optB88-vdW//rev-vdW-DF2 predicts that HCHO* → HCO* + H* on Mo(110) already carrying 10.7 × 10¹⁴ F adatoms/cm² (1.12 nm² surface supercell) (remark: the same calculation in rev-vdW-DF2 missed its lab check on clean surfaces' barriers; the layer has a lower arrangement that the search missed; the layer rearranges into a higher form than its reference, and a lower one may exist; any barrier to entering the layer is left out) has an ETS − E(gas-phase reactant) of -1.49 eV. r²SCAN+rVV10//rev-vdW-DF2 predicts that the surface reaction CH3OH_ads → CH3O_ads + H_ads on Ru(10-15) with 5.9 × 10¹⁴ cm⁻² of preadsorbed C2H5 (1.35 nm² surface supercell) (remark: the same calculation in rev-vdW-DF2 missed its lab check on clean surfaces' barriers; the layer has a lower arrangement that the search missed; the search may have missed a lower arrangement of the layer; any barrier to entering the layer is left out) has an ETS − E(gas-phase reactant) of -0.03 eV.